At the r²SCAN level, MnFeCo4Ga2 (No. 166) shows an elastic constant (C11) of 362 GPa, an elastic constant (C12) of 122 GPa, an elastic constant (C13) of 83.6 GPa, an elastic constant (C33) of 392 GPa, an elastic constant (C44) of 83.4 GPa and an elastic constant (C14) of -48.0 GPa.

At the r²SCAN+U level, DyCrO4 (No. 98) shows an elastic constant (C11) of 243 GPa, an elastic constant (C12) of 63.4 GPa, an elastic constant (C13) of 93.4 GPa, an elastic constant (C33) of 329 GPa, an elastic constant (C44) of 51.7 GPa and an elastic constant (C66) of 17.2 GPa.

At the r²SCAN level, YHfAg4 (No. 123) shows an elastic constant (C11) of 124 GPa, an elastic constant (C12) of 106 GPa, an elastic constant (C13) of 78.2 GPa, an elastic constant (C33) of 164 GPa, an elastic constant (C44) of 49.1 GPa and an elastic constant (C66) of 84.3 GPa.

At the r²SCAN level, NiPd6Ga (No. 65) shows an elastic constant (C44) of 66.2 GPa, an elastic constant (C55) of 67.7 GPa and an elastic constant (C66) of 81.7 GPa.

According to r²SCAN, Hf4MnIn3 (P4/mmm) has an elastic constant (C11) of 195 GPa, an elastic constant (C12) of 49.4 GPa, an elastic constant (C13) of 76.6 GPa, an elastic constant (C33) of 141 GPa, an elastic constant (C44) of 80.1 GPa and an elastic constant (C66) of 40.4 GPa.

According to r²SCAN+U, Ag2CoAlF7 (No. 2) has an elastic constant (C11) of 126 GPa, an elastic constant (C12) of 63.1 GPa, an elastic constant (C13) of 57.8 GPa, an elastic constant (C22) of 129 GPa, an elastic constant (C23) of 54.7 GPa and an elastic constant (C33) of 121 GPa.

At the r²SCAN level, IrCu2Zn (No. 123) shows an elastic constant (C11) of 245 GPa, an elastic constant (C12) of 191 GPa, an elastic constant (C13) of 165 GPa, an elastic constant (C33) of 253 GPa, an elastic constant (C44) of 112 GPa and an elastic constant (C66) of 118 GPa.

According to r²SCAN+rVV10, Mg2Cd2TeSe3 (No. 5) has an elastic constant (C46) of -0.1 GPa.

According to r²SCAN+U, MgMn3TiO8 (No. 12) has an elastic constant (C46) of 2.2 GPa.

According to r²SCAN, HfTa5C6 (C2/m) has an elastic constant (C44) of 256 GPa, an elastic constant (C55) of 259 GPa, an elastic constant (C66) of 221 GPa, an elastic constant (C15) of -47.2 GPa, an elastic constant (C25) of 44.9 GPa and an elastic constant (C35) of 2.0 GPa.

According to r²SCAN, Na5Dy4Si4O16F (No. 82) has an elastic constant (C16) of -6.9 GPa.

At the r²SCAN+rVV10 level, WMo3Te2Se2S4 (No. 156) shows an elastic constant (C11) of 194 GPa, an elastic constant (C12) of 54.3 GPa, an elastic constant (C13) of 11.3 GPa, an elastic constant (C33) of 50.2 GPa, an elastic constant (C44) of 15.6 GPa and an elastic constant (C14) of -0.2 GPa.

According to r²SCAN+U, PdCrF6 (No. 2) has an elastic constant (C24) of -25.5 GPa, an elastic constant (C25) of 9.3 GPa, an elastic constant (C26) of -4.3 GPa, an elastic constant (C34) of 6.9 GPa, an elastic constant (C35) of -6.7 GPa and an elastic constant (C36) of -5.5 GPa.

According to r²SCAN, Y4Al2O (No. 139) has an elastic constant (C11) of 153 GPa, an elastic constant (C12) of 43.5 GPa, an elastic constant (C13) of 33.4 GPa, an elastic constant (C33) of 118 GPa, an elastic constant (C44) of 27.1 GPa and an elastic constant (C66) of 60.5 GPa.

According to r²SCAN, PbB5O7F3 (No. 36) has an elastic constant (C11) of 187 GPa, an elastic constant (C12) of 5.6 GPa, an elastic constant (C13) of 23.1 GPa, an elastic constant (C22) of 69.7 GPa, an elastic constant (C23) of 9.3 GPa and an elastic constant (C33) of 53.2 GPa.

According to r²SCAN, CaLaCuSeS2 (No. 63) has an elastic constant (C11) of 125 GPa, an elastic constant (C12) of 32.5 GPa, an elastic constant (C13) of 17.4 GPa, an elastic constant (C22) of 65.1 GPa, an elastic constant (C23) of 30.9 GPa and an elastic constant (C33) of 90.8 GPa.